Simulation summary

1. Sn2Ge6Se7Te in Pm, neutral Ge vacancy (site 5 of 6), 32-atom cell, from the pure elements: rVV10 (remark: doubtful: the cells may differ in a second way, such as a distortion that only some of them made, so their differences needn't come from the stated change) ΔEf 1.20 eV
2. MoW₄Ge₅Si₅ in No. 8, neutral W_Si defect (site 4 of 5), pure-element reservoirs, 30-atom supercell: HSE06 hybrid DFT (remark: doubtful: it includes the strain energy of another functional's geometry) ΔEf 3.66 eV